First-principles data

With LDA, we obtain for P21/c-phase Hf0.5Zr0.5O2 with 12.5% of the cation sites taken by La and 6.25% of the anion sites taken by F (0 GPa, Hf14Zr14La4O60F4 quasirandom supercell, single configuration) a mean static permittivity (at fixed strain) of 19.3, a lowest principal static permittivity (at fixed strain) of 17.2, a middle principal static permittivity (at fixed strain) of 19.0 and a highest principal static permittivity (at fixed strain) of 21.5.

With GGA-PBEsol, we obtain for the band of the torsion of CH3 bonded to N (4 modes per cell) at the reacting site after the step Ti(NMe2)4 → Ti(NMe2)3* + NMe2* on Ru(0001) with 0.25 ML of O in hcp hollows, (2×2) (slab model with a cell area of 1.0 nm²) (remark: not checked against measurements; the product may have lower forms) an infrared intensity (per cell, field normal to the surface) of 10 km/mol.

With HSE06 + transition-state theory with a kT/h prefactor, we obtain for an interfacial O vacancy in the SiO2/Si(001) model 3 (0.9 Å into the Si from interface 1, total charge +1, reaction: Si-H-Si → Si-Si + H on a nearby anion) (remark: one path at one site in one model; not checked against measurements) a log10 of the zero-point-corrected forward rate per second (at 125 °C) of -9.2, a log10 of the zero-point-corrected forward rate per second (at 400 °C) of 0.1, a log10 of the zero-point-corrected reverse rate per second (at 125 °C) of 1.8 and a log10 of the zero-point-corrected reverse rate per second (at 400 °C) of 6.5.

Calculations on an isolated W adatom on Cu(100) whose top layer contains Pt at a fraction of 1/4 with transition-state theory on PBEsol (remark: not checked against measurements; a lower site may have been missed; the adatom is metastable, as it's lower once it enters or rearranges the surface; functionals disagree on its spin; the added element's arrangement is assumed; the prefactor is assumed, and may be tenfold off) yield a rate per path of exchange with a surface atom (25 °C) of 56000 s⁻¹, a rate per path of exchange with a surface atom (100 °C) of 2.9e+06 s⁻¹, a rate per path of exchange with a surface atom (250 °C) of 2.8e+08 s⁻¹ and a rate per path of exchange with a surface atom (400 °C) of 3.8e+09 s⁻¹.

Calculations on a Na interstitial (Na_i) in tetragonal InAlP2 in P-4m2, tetragonal with HSE (remark: a lower state may be missing; this method missed its lab check) yield a highest stable charge of 1 e and a lowest stable charge of 0.00 e.

With r2SCAN+rVV10, we obtain for P in Cmce (black-phosphorus-type structure, axes a < c < b, in tension along [001], other stresses relaxed) a volume change (at 15% tensile strain) of 13.3 %, a volume change (at 17.5% tensile strain) of 15.2 %, a volume change (at 20% tensile strain) of 16.8 %, a volume change (at 22.5% tensile strain) of 17.9 %, a volume change (at 25% tensile strain) of 18.7 % and a volume change (at 27.5% tensile strain) of 18.3 %.

Calculations on interstitial H near the interface of Si3N4 on the polar faces of GaN (1.0 Å into the amorphous Si3N4 from interface 1, the Ga face, (0001), of GaN against Si3N4, bonded to 1 N at charge +1, bonded to 1 Si at charge -1) with TASK (remark: one site in one model; a metastable level in HSE06; the defect moves or rebonds away from this site; the same calculation in HSE06 missed its lab check) yield a transition level above valence band of GaN (0/-1) of 0.79 eV.

Calculations on SiH2Cl2 adsorbed on the Si-terminated NbSi2(10-12) surface pre-covered by 9.1 Cl nm⁻² (periodic surface cell of 1.53 square nanometres) with r2SCAN+rVV10//rev-vdW-DF2 (remark: the same calculation in rev-vdW-DF2 missed its lab check on clean surfaces; the surface itself rearranges; the layer rearranges into a lower form than its reference; an adsorbed state may be short-lived; it may split as it lands; the layer has a lower arrangement that the search missed; the search may have missed a lower arrangement of the layer; may include a further rebuilding of the surface; it binds differently on the clean surface) yield a change in adsorption energy from the clean surface (positive if weaker) of 0.57 eV.